Simulation summary

Within DFT-PBE, rock-salt SnAs (Fm-3m) is found to have a density of states within about 0.2 eV of the Fermi level of 0.330 states/eV per atom, a mean Fermi velocity of 14.46 10⁵ m/s, a shear modulus (Hill average) of 34.15 GPa, a Young's modulus (Hill average) of 86.99 GPa, an elastic constant C11 of 141.0 GPa and an elastic constant C12 of 25.49 GPa.

cubic GdRuAl₃ (Pm3̄m) was studied in PBE+U, where its lattice constant a equals 6.472 Å.

monoclinic CoNi₃Ge₂Si₂ (Pm) (+0.5% equibiaxial strain in (001)) was studied in AM05, where its density of states within about 0.2 eV of the Fermi level equals 0.292 states/eV per atom, its energy relative to the unstrained cell equals 0.588 meV/atom and its mean in-plane stress, positive in tension equals 1.501 GPa.

Within DFT (LDA), monoclinic Mo₂O₃S₃ (C2/m) (under 2.5 GPa pressure) is found to have a density of states within about 0.2 eV of the Fermi level of 0.352 states/eV per atom.

monoclinic InGaAlP₃ (Cm) (Cm-ordered, unlike-pair fraction 71%) was studied in DFT-PBE, where its lattice constant a equals 13.25 Å, its lattice constant b equals 3.989 Å, its lattice constant c equals 5.661 Å, its density equals 3.738 g/cm³ and its mean distance to the nearest neighbour equals 2.409 Å.

Within DFT-PBE, trigonal CdHgZnTe₃ (P3m1) (uniaxially strained by +1.6% along [112̄0], zero transverse strain) is found to have an energy relative to the unstrained cell of 1.327 meV/atom and a uniaxial stress, positive in tension of 0.890 GPa.

monoclinic CoPd₂NiGe₄ (Pm) (under 3 GPa pressure) was studied in DFT (r2SCAN), where its density of states within about 0.2 eV of the Fermi level equals 0.280 states/eV per atom.

Within DFT (r2SCAN), hexagonal BeLu₂P₂S (P6̄m2) is found to have an energy of formation of -1.2 eV/atom.

Within PBE+U, Sr4Mn2Fe7O17 (P1) is found to have a volume of 13 Å³/atom.

Within PET-OMat-S (machine-learned potential), tetragonal CsGeBrCl₂ (P4/mmm) (remark: without LO-TO splitting) is found to have a top optical phonon of 91 cm-1.

tetragonal Fe₆CoPt (P4/mmm) was studied in PET-OMat-S (machine-learned potential), where its shear modulus (Hill average) equals 71.53 GPa, its Young's modulus (Hill average) equals 187.6 GPa, its elastic constant C11 equals 281.6 GPa, its elastic constant C12 equals 68.82 GPa, its elastic constant C13 equals 143.9 GPa and its elastic constant C33 equals 217.9 GPa.

Within DFT (LDA), trigonal ordered Ga₀.₅Al₀.₅N (P3m1) is found to have a mean electron mass of 0.26 m_e.

tetragonal ZrVN₂ (P4/mmm) was studied in DFT (LDA) (remark: doubtful), where its net moment equals 0.1 μB/atom.

Within DFT-PBEsol, Ga4I7 (R-3m) (on the lattice of Ga4Br7) is found to have a mean electron mass of 0.18 m_e.

Within DFT-PBE, TiVZn6 (P4/mmm) is found to have a lowest optical phonon at the zone centre (negative if imaginary) of 110.1 cm⁻¹.

monoclinic InAl₅ (C2/m) (uniaxial strain ∥ [001]: +1.5%) was studied in SevenNet-l3i5 (machine-learned potential), where its energy relative to the unstrained cell equals 0.479 meV/atom and its uniaxial stress, positive in tension equals 0.514 GPa.

rhombohedral BaAl₂ZrO₆ (R32) was studied in DFT-PBE, where its mean electron mass equals 0.88 m_e.

Within PBE+D3(BJ), monoclinic ordered W₀.₇₅Mo₀.₂₅SSe (Cm) (-0.8% equibiaxial strain in (100)) is found to have a volume of 18 Å³/atom.

Within PET-OMat-S+D3(BJ) (machine-learned potential), trigonal ordered InAs₀.₅Sb₀.₅ (P3m1) is found to have a volume of 32 Å³/atom.

trigonal ordered W₀.₅Mo₀.₅Al₅ (P312) (+3.38% shear, axes [112̄0] and [11̄00]) was studied in PET-OMAD-S (machine-learned potential), where its energy relative to the unstrained cell equals 4.798 meV/atom and its shear stress equals 3.126 GPa.

Within PBE+SOC, a sheet of NaGaSSe is found to have a density of states within about 0.2 eV of the Fermi level of 1.380 states/eV per atom.

tetragonal Li₂BiSbO₆ (P4/m) was studied in DFT (LDA), where its computed smallest direct gap equals 0.880 eV.

Within rev-vdW-DF2, trigonal TiSn₂S₅Se (P3m1) is found to have a volume of 22 Å³/atom.

orthorhombic BaPdS₂ (Imma) was studied in DFT-PBE, where its computed smallest direct gap equals 0.531 eV.